With HSE06, we obtain for a near-interface oxygen interstitial in SiO2/4H-SiC(11-20) (d = 1.0 Å from interface 2 into a-SiO2, bonding: 2 Si (q = +2), 2 Si (q = -2)) (remark: one site in one model; includes a wider rearrangement of the stack; the defect moves or rebonds away from this site; its depth differs with its charge; this method missed its lab check) a (+2/+1) charge transition level above the VBM of 4H-SiC of 1.94 eV, a (+2/+1) level below E_C of 4H-SiC of 1.20 eV, an E(+2/+1) − E_V, with E_V of amorphous SiO2 of 4.07 eV, a CTL (+2/+1) depth below the a-SiO2 CBM of 3.40 eV, a (+1/0) charge transition level above the VBM of 4H-SiC of 2.10 eV and a (+1/0) level below E_C of 4H-SiC of 1.04 eV.